Computed values

- O vacancy near the amorphous Al2O3/β-Ga2O3(-201) interface, 3.3 Å deep, β-Ga2O3 side of interface 1: HISS (remark: one site in one model; a metastable level in HSE06; the same calculation in HSE06 missed its lab check) (+2/+1) CTL referenced to the VBM of β-Ga2O3 3.91 eV, (+1/0) CTL referenced to the VBM of β-Ga2O3 3.60 eV
- H interstitial in the interfacial region of amorphous SiO2 on the (010) surface of β-Ga2O3, depth of 1.6 Å in amorphous SiO2 from interface 2, 1 O neighbor(s) in charge state +1, 1 Ga neighbor(s) in charge state -1: r²SCAN (remark: one site in one model; includes a wider rearrangement of the stack; its depth differs with its charge; the same calculation in HSE06 missed its lab check) (+1/-1) CTL referenced to the VBM of β-Ga2O3 2.41 eV